First-principles data

Ca3 O12 Si3 Y2 in Ia-3d by HSE06 => calculated band gap Eg 5.7 eV
C11H17N3O4S in P-1 by r2SCAN+rVV10 => conduction-band effective mass 4.70 m0
ordered Mg2.5Zn0.5Pd2 in P4/mmm by r²SCAN => ΔHf -0.6 eV atom⁻¹
Ba8 Ga2 In3 in Cmmm by r²SCAN => orbital-resolved DOS at EF for Ba 5d (eV⁻¹ per Ba atom) 0.49, orbital-resolved DOS at EF for In 5s (eV⁻¹ per In atom) 0.014, orbital-resolved DOS at EF for In 5p (eV⁻¹ per In atom) 0.91, orbital-resolved DOS at EF for Ga 4s (eV⁻¹ per Ga atom) 0.011, orbital-resolved DOS at EF for Ga 4p (eV⁻¹ per Ga atom) 1.42
Ba2CaC6O6N6 in R-3 by r²SCAN => average net Bader charge per Ba atom 1.67 e, average net Bader charge per Ca atom 1.66 e, average net Bader charge per C atom 1.84 e, average net Bader charge per O atom -1.33 e, average net Bader charge per N atom -1.34 e
Ti2VZnC in P4/mmm by r²SCAN => product of resistivity and electron mean free path along the least favourable axis 34.4 ×10⁻¹⁶ Ω m²
BaPtCuZn in R3m by r²SCAN => imaginary part of the interband dielectric function at 3 eV 6.4, imaginary part of the interband dielectric function at 5 eV 4.7
Al1 C1 In1 Y2 in P4/mmm by r²SCAN => ΔHf -0.5 eV atom⁻¹